| Formula | Space group | Functional | Result |
|---|---|---|---|
| Ta4HfV3C6 | P1, triclinic | DFT (r2SCAN) | ρ_calc 11.31 g/cm^3; mean nearest-neighbour distance 2.086 Å; unit-cell parameter a 5.384 Å; unit cell dimension b 6.142 Å; cell length c 6.143 Å; mean bond length at the V site for 4-fold coordination 2.070 Å |
| ordered PdSe0.25S1.75 | P3m1, trigonal | r2SCAN+D3(BJ) | ρ_calc 5.705 g/cm^3; mean nearest-neighbour distance 2.400 Å; unit-cell parameter a 7.158 Å; cell length c 4.782 Å; mean bond length at the Se site for 3-fold coordination 2.498 Å; mean bond length at the S site for 3-fold coordination 2.396 Å |